Calculated properties

crystal & case & theory & remark & Zn 1s binding energy shift in the initial-state approximation, relative to the Zn mean in the pristine film [eV] & Zn 1s binding energy shift without final-state effects, relative to the same atom in the absence of the defect [eV] \\
\hline
InGaZnO$_{4}$ in a low-density amorphous state at 4.75 g/cm³ & Zn atom (bonded to 4 O; 2.98 Å from the defect) at interstitial H (charge -1; as a hydroxyl; nearest metals Ga at 2.3 Å, In at 2.6 Å, Zn at 3.0 Å, Ga at 3.1 Å and In at 3.1 Å) & r²SCAN & not checked against measurements; a learned potential made the glass; metals trap two of the electrons, and in HSE06 such forms are almost never as stable as charge +1; without the cell's charged background, about 0.2 eV higher per unit of positive charge; with the core hole its sign may differ & -0.43 & -0.23 \\